{"compound": "the gas-phase dissociative ionization e⁻ + WOF4(NHMe2) → WOF3(NHMe2) + F⁺ + 2 e⁻", "method": "ωB97M-V//ωB97X-D3(BJ)", "remark": "not checked against measurements", "thermochemical threshold energy at 0 K [eV]": 22.31}